Calculated properties

When CN3Ti4 (C2/m, monoclinic) (under biaxial strain of +2.4% in the (001) plane) is calculated with PBEsol, the longest distance from N to its first shell of neighbours is 2.180 Å and the strain normal to the (001) plane is -1.190 %.
We ran PBE on CN4Ti5 (Immm, orthorhombic) (-0.8% uniaxial strain parallel to [001]) and found that its longest distance from N to its first shell of neighbours is 2.148 Å and its mean transverse strain is 0.178 %.
When In2N4ScY (Pmmm, orthorhombic) is calculated with PBEsol, the longest distance from N to its first shell of neighbours is 2.390 Å.
When FeMo3N4 (P2/m, monoclinic) (+3% uniaxial strain parallel to [010]) is calculated with PBE, the longest distance from N to its first shell of neighbours is 2.191 Å and the mean transverse strain is -0.788 %.
We ran r2SCAN on MoN4Nb3 (Pmm2, orthorhombic) (+3% uniaxial strain parallel to [010]) and found that its longest distance from N to its first shell of neighbours is 2.257 Å and its mean transverse strain is -0.583 %.
When N5Sc4Y (Immm, orthorhombic) (under biaxial strain of +3% in the (001) plane) is calculated with PBE, the longest distance from N to its first shell of neighbours is 2.392 Å and the strain normal to the (001) plane is -1.242 %.
When C3Hf2N2NbZr2 (Imm2, orthorhombic) (under biaxial strain of -3% in the (100) plane) is calculated with r2SCAN, the longest distance from N to its first shell of neighbours is 2.328 Å and the strain normal to the (100) plane is 1.761 %.
We ran PBEsol on N2VW (Amm2, orthorhombic) (-1.5% uniaxial strain parallel to [001]) and found that its longest distance from N to its first shell of neighbours is 2.137 Å and its mean transverse strain is 0.300 %.